DFT results

Calculations on a hydrogen–sulfur defect pair (H$_{i}$–S$_{O}$) in quartz (silica) (P3$_{2}$21) (total magnetization (μB): 1 for q = 0, 0 for q = -1, metastable minimum for q = -1) with DD-r2SCAN (remark: one charge is never the lowest (negative U)) yield a configuration coordinate displacement ΔQ for the 0/-1 transition of 4.30 amu^½ Å and a peak atomic displacement for the 0/-1 charge-state pair of 0.68 Å. With DFT-r2SCAN, we obtain for a nitrogen–sulfur defect pair (N$_{i}$–S$_{C}$) in 4H-silicon carbide (hexagonal C site, spin moment 0 μB in charge state +1 and 1 μB in charge state 0, metastable in charge state 0) (remark: one charge is never the lowest (negative U)) a configuration coordinate displacement ΔQ for the +1/0 transition of 1.23 amu^½ Å and a peak atomic displacement for the +1/0 charge-state pair of 0.19 Å. Calculations on carbon substituting for aluminum in corundum (aluminum oxide) (N↑ − N↓ equivalent to 1 μB at q = 0 and 0 μB at q = -1) with HISS (remark: it has rearranged away from the named sites) yield a configuration coordinate displacement ΔQ for the 0/-1 transition of 2.63 amu^½ Å and a peak atomic displacement for the 0/-1 charge-state pair of 0.36 Å. With HISS, we obtain for a lutetium–lutetium defect pair (Lu$_{Hf}$–Lu$_{Hf}$) in m-hafnia (total magnetization (μB): 1 for q = -1, 0 for q = -2, metastable minimum for q = -2) (remark: one charge is never the lowest (negative U); the pair isn't bound at some charges) a configuration coordinate displacement ΔQ for the -1/-2 transition of 3.62 amu^½ Å and a peak atomic displacement for the -1/-2 charge-state pair of 0.19 Å. Calculations on missing O atom near the interface of a GeO$_{2}$ film on Ge(110) (at a depth of 5.2 Å in amorphous GeO$_{2}$ from interface 1, 2-fold coordinated by Ge) with DFT-HSE06 (remark: one site in one model; one charge is only metastable; a charge may be bound only by the small cell; this method missed its lab check) yield a configuration coordinate displacement ΔQ for the 0/-2 transition of 12.2 amu^½ Å. With DFT-r2SCAN, we obtain for nitrogen substituting for oxygen in anatase titanium dioxide (I4$_{1}$/amd) (N↑ − N↓ equivalent to 0 μB at q = +5 and 1 μB at q = +4) (remark: it has rearranged away from the named sites; one charge is never the lowest (negative U)) a configuration coordinate displacement ΔQ for the +5/+4 transition of 2.14 amu^½ Å and a peak atomic displacement for the +5/+4 charge-state pair of 0.19 Å. With DD-r2SCAN, we obtain for Hf on In's site next to interstitial F in InGaZnO4 (P2/m) (with its cations ordered, on the In site with 6 O neighbours at a mean 2.19 Å, net spin 0 μB at charge +2 and 1 μB at charge +1) (remark: the same atoms are lower as another defect) a configuration coordinate displacement ΔQ for the +2/+1 transition of 4.57 amu^½ Å and a peak atomic displacement for the +2/+1 charge-state pair of 0.46 Å. Calculations on Hg on Ge's site in rutile GeO2 (P42/mnm) (net spin 1 μB at charge -1 and 0 μB at charge -2) with DD-r2SCAN yield a configuration coordinate displacement ΔQ for the -1/-2 transition of 1.17 amu^½ Å and a peak atomic displacement for the -1/-2 charge-state pair of 0.10 Å. Calculations on a vacancy–boron defect pair (V$_{N}$–B$_{Al}$) in wurtzite aluminum nitride (N↑ − N↓ equivalent to 0 μB at q = +1 and 1 μB at q = 0) with DFT-r2SCAN yield a configuration coordinate displacement ΔQ for the +1/0 transition of 1.08 amu^½ Å and a peak atomic displacement for the +1/0 charge-state pair of 0.22 Å. Calculations on oxygen vacancy near the interface of (110)-oriented GaAs with HfO$_{2}$ (4.2 Å from the upper (110) face of GaAs, interface 1, into amorphous HfO$_{2}$, 4 Hf bonded) with DFT-HSE06 (remark: one site in one model; one charge is only metastable; the glass itself may hold the carrier; the defect moves or rebonds away from this site; includes a wider rearrangement of the stack; a lower structure may be missing; this method missed its lab check; includes rebonding) yield a configuration coordinate displacement ΔQ for the +2/0 transition of 21.3 amu^½ Å. Calculations on interstitial H near the interface of orthorhombic HfO2(100) on amorphous SiO2 (2.8 Å into the amorphous SiO2 from interface 2, bonded to 1 O at charge +1, bonded to 1 Hf + 1 Si at charge -1) with DFT-HSE06 (remark: one site in one model; one charge is only metastable; its depth differs with its charge; this method missed its lab check; includes rebonding) yield a configuration coordinate displacement ΔQ for the +1/0 transition of 6.8 amu^½ Å. Calculations on a vacancy–gallium defect pair (V$_{O}$–Ga$_{Hf}$) in ordered Hf$_{0.5}$Zr$_{0.5}$O$_{2}$ (Pc) (O site, CN = 2 Hf + 1 Zr, ⟨d⟩ = 2.11 Å, M = 0 μB (q = +1) and 1 μB (q = 0), metastable geometry for q = +1) with DFT-r2SCAN (remark: one charge is never the lowest (negative U)) yield a configuration coordinate displacement ΔQ for the +1/0 transition of 3.62 amu^½ Å and a peak atomic displacement for the +1/0 charge-state pair of 0.29 Å. With DFT-HSE06, we obtain for an oxygen–phosphorus defect pair (O$_{i}$–P$_{Si}$) in beta-silicon nitride (total magnetization (μB): 0 for q = +1, 1 for q = 0, metastable minimum for q = 0) (remark: the pair isn't bound at some charges) a configuration coordinate displacement ΔQ for the +1/0 transition of 2.03 amu^½ Å and a peak atomic displacement for the +1/0 charge-state pair of 0.23 Å. Calculations on a vacancy–cadmium defect pair (V$_{Ga}$–Cd$_{Ga}$) in alpha-gallium nitride (total magnetization (μB): 2 for q = 0, 3 for q = -1, metastable minimum for q = 0) with HISS (remark: the same atoms are lower as another defect; may be a broken-symmetry spin state; the spin is unsure) yield a configuration coordinate displacement ΔQ for the 0/-1 transition of 1.88 amu^½ Å and a peak atomic displacement for the 0/-1 charge-state pair of 0.15 Å. Calculations on a vacant O site near the interface of the HfO$_{2}$/SiO$_{2}$ stack on the (001) face of Si (second SiO$_{2}$/HfO$_{2}$ interface (3), 2.3 Å into the amorphous SiO$_{2}$, at a site bonded to 2 Si) with DFT-HSE06 (remark: one site in one model; includes a wider rearrangement of the stack; not converged with the cell's size; this method missed its lab check; includes rebonding) yield a configuration coordinate displacement ΔQ for the +2/0 transition of 31.2 amu^½ Å. Calculations on a cobalt–carbon defect pair (Co$_{i}$–C$_{Si}$) in diamond cubic silicon (N↑ − N↓ equivalent to 2 μB at q = +1 and 1 μB at q = 0) with DD-r2SCAN (remark: the pair isn't bound at some charges) yield a configuration coordinate displacement ΔQ for the +1/0 transition of 2.37 amu^½ Å and a peak atomic displacement for the +1/0 charge-state pair of 0.18 Å.